[RPBE] LaY₃O₆ (111) surface [Ia3̄], slab: large: ΔE_ads(OH) at the RPBE level = 0.76 eV
[RPBE] Cu₃AsSe₃S [Cm]: ΔE_ads(OH) at the RPBE level = 0.66 eV
[RPBE] kotoite-type Ni₃(BO₃)₂ (011) surface: ΔE_ads(OH) at the RPBE level = 0.87 eV
[RPBE] Sc₅ZrN₆ (111) surface [C2/m]: ΔE_ads(OH) at the RPBE level = -1.76 eV
[RPBE] Ta₃Ga₂N (111) surface [P4₁32], slab: large: ΔE_ads(OH) at the RPBE level = -1.746 eV
[RPBE] ZrCu₂P₂ (101̄1) surface [P3̄m1]: ΔE_ads(OH) at the RPBE level = -0.46 eV, DFT-RPBE adsorption energy E_ads of Cl = -0.91 eV, RPBE adsorption energy difference ΔE_Cl − ΔE_OH = -0.446 eV
[RPBE] SrMg₄Ag₂ [P4₂/mnm]: ΔE_ads(OH) at the RPBE level = -1.98 eV, DFT-RPBE adsorption energy E_ads of Cl = -2.68 eV, RPBE adsorption energy difference ΔE_Cl − ΔE_OH = -0.701 eV
[RPBE] Pd₄S [P4̄2₁c] (remark: +0.17 eV on another face): ΔE_ads(OH) at the RPBE level = 0.56 eV